Simulation summary

Q: What does PBE+D3(BJ) give for a neutral Ga-on-Se antisite (site 1 of 2) in Ga4TeSe2S in P3m1 (32-atom cell) (remark: doubtful: the moment doesn't fit the electron count, so bands are partly filled on this k-mesh)?
A: The theoretical energy separation between the highest filled and lowest empty states is 0.000 eV.

Task: estimate the DFT (PBEsol) result for neutral arsenic on the gallium site (As<sub>Ga</sub>) (site 3 of 5) in Ga<sub>5</sub>AlAs<sub>6</sub> in P1, no. 1 (supercell size: 24 atoms).
Answer: theoretical energy separation between the highest filled and lowest empty states 0.000 eV

Q: What does HSEsol give for a substitutional germanium impurity at the aluminum site (Ge<sub>Al</sub>) in In<sub>2</sub>AlP<sub>2</sub>As in P3m1, no. 156 (substituted fraction x = 1/4)?
A: The theoretical energy separation between the highest filled and lowest empty states is 0.000 eV.

Q: What does PBE0@PBE give for a neutral chlorine-site vacancy (V<sub>Cl</sub>) in potassium tetrachloropalladate in P4/mmm, no. 123 (supercell size: 28 atoms)?
A: The theoretical energy separation between the highest filled and lowest empty states is 2.559 eV, the M<sub>tot</sub> per cell is 1 Bohr magnetons and the max. atomic spin moment m<sub>s</sub> is 0.589 Bohr magnetons.

Q: What does PBE+D4 give for a substitutional phosphorus impurity at the tellurium site (P<sub>Te</sub>) (site 4 of 6) in BiSb<sub>3</sub>Te<sub>6</sub> in R3m, no. 160 (with 5.56% phosphorus)?
A: The theoretical energy separation between the highest filled and lowest empty states is 0.000 eV.

Q: What does RPBE give for a substitutional germanium impurity at the indium site (Ge<sub>In</sub>) in ordered In<sub>0.25</sub>Al<sub>0.25</sub>Ga<sub>0.5</sub>As<sub>0.75</sub>Sb<sub>0.25</sub> in P1, no. 1 (substituted fraction x = 1/4)?
A: The theoretical energy separation between the highest filled and lowest empty states is 0.000 eV.

Q: What does DFT (PBE) give for a substitutional indium impurity at the tin site (In<sub>Sn</sub>) (next to 1 Ge and 3 Si) in ordered Sn<sub>0.25</sub>Ge<sub>0.375</sub>Si<sub>0.375</sub> in P3m1, no. 156 (substituted fraction x = 1/8)?
A: The theoretical energy separation between the highest filled and lowest empty states is 0.000 eV.

Q: What does r2SCAN+D3(BJ) give for a substitutional iodine atom (I<sub>Te</sub>) in trigonal tellurium (with 11.1% iodine)?
A: The theoretical energy separation between the highest filled and lowest empty states is 0.000 eV.

Task: estimate the LDA (VWN) result for Bi<sub>2</sub>TeI in R-3m, no. 166 ((0001) biaxial strain ε<sub>∥</sub> = -1.6%, ordered-cell indexing).
Answer: theoretical energy separation between the highest filled and lowest empty states 0.000 eV

Task: estimate the DFT (PBE) result for a neutral Ge vacancy in diamond-cubic Ge in Fd-3m (32-atom cell).
Answer: theoretical energy separation between the highest filled and lowest empty states 0.000 eV

Q: What does DFT (PBE) give for a neutral selenium-site vacancy (V<sub>Se</sub>) (next to 2 Bi and 1 Sb) in a sheet of BiSbSe<sub>2</sub>Te (supercell size: 20 atoms)?
A: The theoretical energy separation between the highest filled and lowest empty states is 0.412 eV.

Task: estimate the PBE+D3(BJ) result for a substitutional bromine impurity at the sulfur site (Br<sub>S</sub>) (site 4 of 4) in ordered Hg<sub>0.25</sub>Zn<sub>0.75</sub>S in P3m1, no. 156 (ε<sub>biaxial</sub> = +0.75%, strain plane (0001) in the ordered-cell basis, Br doping level 25%).
Answer: theoretical energy separation between the highest filled and lowest empty states 0.000 eV

Q: What does hybrid DFT (HSE06) give for a substitutional silver impurity at the magnesium site (Ag<sub>Mg</sub>) in MgPbO<sub>3</sub> in R3c, no. 161 (with 25% silver)?
A: The theoretical energy separation between the highest filled and lowest empty states is 0.000 eV, the M<sub>tot</sub> per cell is 1.074 Bohr magnetons and the max. atomic spin moment m<sub>s</sub> is 0.487 Bohr magnetons.

Task: estimate the PBE+D3(BJ) result for a substitutional arsenic impurity at the sulfur site (As<sub>S</sub>) in tetragonal silicon disulfide (with 25% arsenic) (remark: doubtful).
Answer: theoretical energy separation between the highest filled and lowest empty states 0.256 eV

Q: What does PBE+D3(BJ) give for a substitutional arsenic impurity at the selenium site (As<sub>Se</sub>) (site 1 of 3) in Hf<sub>2</sub>TiS<sub>3</sub>Se<sub>3</sub> in P3m1, no. 156 (substituted fraction x = 1/12)?
A: The theoretical energy separation between the highest filled and lowest empty states is 0.000 eV.

Task: estimate the HSE06@PBE result for a neutral fluorine interstitial (F<sub>i</sub>) in lithium hexafluoroarsenate in R-3, no. 148 (supercell size: 32 atoms).
Answer: theoretical energy separation between the highest filled and lowest empty states 4.456 eV, M<sub>tot</sub> per cell 1 Bohr magnetons and max. atomic spin moment m<sub>s</sub> 0.560 Bohr magnetons

Task: estimate the mBJ result for a substitutional phosphorus impurity at the lead site (P<sub>Pb</sub>) in MoPb<sub>2</sub> in P3<sub>2</sub>12, no. 153 (substituted fraction x = 1/18).
Answer: theoretical energy separation between the highest filled and lowest empty states 0.000 eV

Task: estimate the DFT (PBEsol) result for an Al-on-Mg substitution (next to 1 S and 3 Se) in Mg3SSeTe in P3m1, trigonal (1 in 12).
Answer: theoretical energy separation between the highest filled and lowest empty states 0.000 eV

Q: What does DFT (PBE) give for AgSbSeTe in P3m1 (under -2% of biaxial strain in the (0001) plane)?
A: The theoretical energy separation between the highest filled and lowest empty states is 0.179 eV.

Q: What does DFT (PBEsol) give for a neutral germanium-site vacancy (V<sub>Ge</sub>) (site 3 of 4) in ordered Si<sub>0.5</sub>Ge<sub>0.5</sub> in Pm, no. 6 (supercell size: 32 atoms)?
A: The theoretical energy separation between the highest filled and lowest empty states is 0.000 eV.

Task: estimate the DFT (PBEsol) result for a substitutional bismuth impurity at the lead site (Bi<sub>Pb</sub>) in ordered PbS<sub>0.5</sub>Se<sub>0.5</sub> in R-3m, no. 166 (+1.5% biaxial strain in the (0001) plane (cubic {111}), 1 in 14 substituted).
Answer: theoretical energy separation between the highest filled and lowest empty states 0.000 eV

Task: estimate the HSE06@PBE result for a neutral antimony-site vacancy (V<sub>Sb</sub>) (site 1 of 2) in ordered K<sub>0.5</sub>Na<sub>0.5</sub>SbO<sub>3</sub> in R3, no. 146 (supercell size: 30 atoms).
Answer: theoretical energy separation between the highest filled and lowest empty states 1.699 eV, M<sub>tot</sub> per cell 5 Bohr magnetons and max. atomic spin moment m<sub>s</sub> 0.532 Bohr magnetons

Task: estimate the DFT (PBEsol) result for a neutral P vacancy in CuInPI in I212121 (32-atom cell).
Answer: theoretical energy separation between the highest filled and lowest empty states 0.000 eV

Q: What does PBE0 give for a neutral nickel-site vacancy (V<sub>Ni</sub>) in MgNiO<sub>2</sub> in R-3m, no. 166 (supercell size: 28 atoms) (remark: doubtful: the step to a band edge, which was taken from another method's bands, may not hold here)?
A: The theoretical energy separation between the highest filled and lowest empty states is 0.000 eV.